We ran r²SCAN on BaIr2P2 in C2/c and found that its Ba 5d projected DOS at the Fermi level (states/eV per Ba atom) is 0.22, its Ir 5d projected DOS at the Fermi level (states/eV per Ir atom) is 0.29 and its P 3p projected DOS at the Fermi level (states/eV per P atom) is 0.15.